Computed values

| Crystal | System | Theory | Remark | Absorption energy per atom at the most stable site relative to N2 gas [eV] |
|---|---|---|---|---|
| additional N atom in a-Ti37Al27C36 | not ZPE-corrected, mean across cells | r2SCAN | not checked against measurements; the glass itself settled at a site, which makes this unsure; a learned potential made the glass | -2.31 |